| compound | space group | system | theory | cleaving energy [J/m^2] |
|---|---|---|---|---|
| W2MoS5Se | Cm | sheet, 1 layer | PBE+D3(BJ) | 0.55 |